First-principles data

With r²SCAN+rVV10, we obtain for MgPb2As2 (Cmc21) an average Bader volume per Mg atom of 6.9 Å3, an average Bader volume per Pb atom of 29.5 Å3 and an average Bader volume per As atom of 34.9 Å3.
With r2SCAN, we obtain for TiVWMn (F-43m, #216) a mean net atomic charge of Ti from Bader analysis of 1.20 e, a mean net atomic charge of V from Bader analysis of 0.45 e, a mean net atomic charge of W from Bader analysis of -0.99 e and a mean net atomic charge of Mn from Bader analysis of -0.66 e.